Computed values

- ScInAlN3 [P3m1], +2% uniaxial strain along [0001]: PBEsol c33 431.5 GPa, c44 97.96 GPa, elastic strain energy 5.178 meV/atom, uniaxial stress σ (positive in tension) 8.030 GPa, polycrystalline Poisson's ratio ν (Hill average) 0.250, longitudinal sound velocity v_l (polycrystalline) 7.860 km/s
- Nb2MoCN2 [P-6m2, no. 187]: PBEsol compression modulus 333 GPa
- Sr4S3O [Pm-3m, no. 221]: r2SCAN (remark: doubtful: it includes the strain energy of another functional's geometry) ΔH_mix relative to SrO (Fm-3m) and SrS (Fm-3m) 166.1 meV/atom
- rhombohedral aluminum carbide, -0.5% biaxial strain in the (0001) plane: MACE-MPA-0 (machine-learned potential) elastic strain energy 0.740 meV/atom, average in-plane normal stress (+ tensile, − compressive) -2.053 GPa